Simulation summary

According to r²SCAN, monoclinic Ti<sub>2</sub>ZrMoC<sub>4</sub> in C2/m has an average DOS within approximately ±0.2 eV of the Fermi level of 0.330 states/eV per atom, a Voigt–Reuss–Hill shear modulus of 193.1 GPa, a Hill-averaged Young's modulus of 468.6 GPa, a ν<sub>H</sub> of 0.213, a speed of sound (longitudinal, polycrystalline) of 9.145 km s⁻¹ and an aggregate shear-wave velocity V<sub>S</sub> of 5.521 km s⁻¹. According to GGA-PBEsol, Mg4SSe3 in P3m1 has a Voigt–Reuss–Hill shear modulus of 15.21 GPa, a Hill-averaged Young's modulus of 41.44 GPa, an elastic modulus C<sub>11</sub> of 72.71 GPa, an elastic modulus C<sub>12</sub> of 42.89 GPa and an elastic modulus C<sub>13</sub> of 37.38 GPa. At the WC level, a two-dimensional (2D) nanosheet of Cs<sub>2</sub>O shows a lowest zone-center optical phonon frequency (negative if imaginary) of 51.43 1/cm. At the r²SCAN level, rhombohedral AuRhO<sub>2</sub> in R-3m (shear strain of +3.6% between the [1-100] and [0001] directions) shows a median optical excitation energy of 3.485 eV, a strain energy per atom of 1.570 meV per atom and a shearing stress (τ) of 1.095 GPa.